When Pb2ScNbO6 in Pmm2 is calculated with DFT-PBEsol (remark: doubtful), the average electron effective mass is 0.86 m_0.

When intermetallic MnFe6Pt in No. 65 (at a pressure of 4.5 GPa) is calculated with DFT-PBE, the unit-cell edge length a is 5.782 Å, the b-axis lattice constant is 11.51 Å, the unit-cell edge length c is 2.861 Å, the volumetric mass density is 10.21 g/cc, the average nearest-neighbor distance ⟨dNN⟩ is 2.455 Å and the shortest Mn–neighbor distance in the first coordination shell is 2.478 Å.

We ran DFT-PBEsol on W2TeO9 in Cmmm (-1.2% uniaxial strain along [001]) and found that its maximum first-shell O–neighbour separation r_max is 1.914 Å and its avg. transverse strain εT is 0.065 %.

We ran PET-MAD-S 1.6 (machine-learned potential) on the osmium lithium silicide Os4Li3Si3 in No. 12 and found that its average volume per atom is 12.1 A^3/atom.

We ran DFT (LDA) on intermetallic Be5Sc in No. 191 ((0001) in-plane biaxial strain of -0.5%) and found that its average volume per atom is 9.8 A^3/atom.

When intermetallic Ni3Fe in No. 166 (under uniaxial strain of -2.4% in the [0001] direction) is calculated with DFT-PBE, the net magnetization is 1.07 μB/atom. Experimentally, unstrained Ni3Fe (Cu3Au type, Pm-3m) has a saturation moment per atom of 1.2 μB (ordered, approximate).

We ran GFN1-xTB (tight binding) on Ga2Al2SbAs3 in No. 8 ((010) in-plane biaxial strain of +0.75%) and found that its strain energy per atom is 0.943 meV atom⁻¹ and its ⟨σ∥⟩ (tension positive) is 0.840 GPa.

When AuSbAsCl in P3m1 is calculated with DFT (LDA), the calculated bandgap energy is 0.00 eV.

We ran DFT-PBEsol on SrCl2 (strontium dichloride) in No. 58 (lattice fixed to that of CaCl2) and found that its average nearest-neighbor distance ⟨dNN⟩ is 2.776 Å and its ⟨d⟩ from the Sr site to its 6 NNs is 2.779 Å.

When GaAlAsSb in No. 160 is calculated with DFT-PBE (remark: doubtful: the gap is so narrow that the bands may be inverted), the average electron effective mass is 0.05 m_0.

We ran DFT (LDA) on HfSnS2Se2 in No. 156 and found that its average volume per atom is 23.0 A^3/atom.

When W2S3Se in No. 11 is calculated with r2SCAN+D3(BJ), the average volume per atom is 18.7 A^3/atom.